Computed values

At the HSE06 on r²SCAN geometries level, the recoil ejection of SiF3 from the surface of amorphous SiO2 bearing OH, reconstructed and then loaded with 5.5 HF per square nanometre (T = 0 K, supercell area 1.45 nm², outward normal recoil of the whole SiF3 species, with its Si atom 1.77 Å deeper than the topmost atom and 2 Si–O bonds to the surface) (remark: not checked against measurements; a learned potential made the glass) shows a frozen-atom removal energy (to take neutral SiF3 far away with every atom frozen) of 9.99 eV.

At the HSE06 on r²SCAN geometries level, the recoil ejection of HfF4 from the surface of reconstructed m-HfO2(001) (initially bare) with 5.7 per nm² of O→2 F substitutions (whole-group outward normal kick of HfF4 (shared ligands counted), surface bonds 3 Hf-O + 3 F-Hf, Hf depth 1.69 Å below the highest atom, 1.06 nm² cell at 0 K) (remark: not checked against measurements) shows a frozen-atom removal energy (to take neutral HfF4 far away with every atom frozen) of 10.28 eV.

According to r²SCAN, the recoil ejection of CuO from the surface of clean Cu(111) + 1.5 O/nm² (kick along the outward normal to the group CuO as a whole with ligands that it shared with its neighbours, which has 9 Cu-Cu and 2 O-Cu bonds to the surface and whose Cu lies 1.09 Å below the highest atom, 0.66 nm² cell at 0 K) (remark: this method missed its lab check on differences between elements' cohesive energies) has a frozen-atom removal energy (to take neutral CuO far away with every atom frozen) of 6.33 eV.

According to RPBE on r²SCAN geometries, the recoil ejection of H from the surface of Si(111) surface capped with one H per outermost atom and then modified by adding HCl at an areal density of 1.7 nm⁻² (outermost H atom with 1 H-Si bond to the surface, recoil along the outward surface normal, 1.15 nm² cell, 0 K) (remark: the same calculation in r2SCAN missed its lab check on differences between elements' cohesive energies) has a frozen-atom removal energy (to take neutral H far away with every atom frozen) of 3.48 eV.

According to r²SCAN, the recoil ejection of SiCl(NH2) from the surface of rearranged form of amorphous Si3N4 with NH2 and NH, then modified (added HCl: 3.4 per nm²) (kick along the outward normal to the group SiCl(NH2) as a whole, which has 2 Si-N bonds to the surface and whose Si lies 1.89 Å below the highest atom, 1.16 nm² cell at 0 K) (remark: not checked against measurements; a learned potential made the glass) has a frozen-atom removal energy (to take neutral SiCl(NH2) far away with every atom frozen) of 8.12 eV.

According to r²SCAN+rVV10 on r²SCAN geometries, the recoil ejection of AlF from the surface of reconstructed variant of F-bearing amorphous Al2O3 (whole-group outward normal kick of AlF (shared ligands counted), surface bonds 3 Al-O + 1 F-Al, Al depth 2.74 Å below the highest atom, 1.11 nm² cell at 0 K) (remark: not checked against measurements; a learned potential made the glass) has a frozen-atom removal energy (to take neutral AlF far away with every atom frozen) of 13.47 eV.

According to RPBE on r²SCAN geometries, the recoil ejection of Cl from the surface of initially bare cubic TaN(100), then modified (added Cl: 10.4 per nm²) (outermost Cl atom with 1 Cl-Ta bond to the surface, recoil along the outward surface normal, 0.77 nm² cell, 0 K) (remark: not checked against measurements) has a frozen-atom removal energy (to take neutral Cl far away with every atom frozen) of 4.33 eV.

At the PBEsol on r²SCAN geometries level, the recoil ejection of F from the surface of clean Mo(100) + 15.2 F/nm² (PKA: outermost F with 2 F–Mo bonds to the surface, direction: outward normal, cell: 0.79 nm², temperature: 0 K) (remark: the same calculation in r2SCAN missed its lab check on differences between elements' cohesive energies) shows a frozen-atom removal energy (to take neutral F far away with every atom frozen) of 5.08 eV.

At the r²SCAN level, the recoil ejection of Cl from the surface of initially bare amorphous InGaZnO4, then modified (added HCl: 3.4 per nm²) (kick along the outward normal to the Cl atom, which has 1 Cl-In bond to the surface and lies 0.01 Å below the highest atom, 1.16 nm² cell at 0 K) (remark: not checked against measurements; a learned potential made the glass) shows a frozen-atom removal energy (to take neutral Cl far away with every atom frozen) of 4.05 eV.

According to r²SCAN, the recoil ejection of Cl from the surface of monolayer of MoS2, then modified (S replaced by Cl: 1.4 per nm²) (kick along the outward normal to the Cl atom, which has 3 Cl-Mo bonds to the surface and is outermost, 1.40 nm² cell at 0 K) (remark: not checked against measurements) has a frozen-atom removal energy (to take neutral Cl far away with every atom frozen) of 2.96 eV.

According to r²SCAN+rVV10 on r²SCAN geometries, the recoil ejection of O from the surface of fluorinated anatase TiO2(001), with 4.7 terminal F per nm² (outward normal impulse on the oxygen atom, bound to the surface via 2 titanium neighbors and recessed 0.91 Å from the highest atom, 1.28 nm² simulation cell at 0 K) (remark: not checked against measurements) has a frozen-atom removal energy (to take neutral O far away with every atom frozen) of 8.94 eV.

According to r²SCAN, the recoil ejection of AlF from the surface of clean Al(110) + 2.2 F/nm² (AlF recoiling as a unit along the outward normal, bound to the surface by 7 Al–Al bonds, its Al initially 1.67 Å below the uppermost atom, 0.90 nm² supercell at 0 K) (remark: this method missed its lab check on differences between elements' cohesive energies) has a frozen-atom removal energy (to take neutral AlF far away with every atom frozen) of 2.26 eV.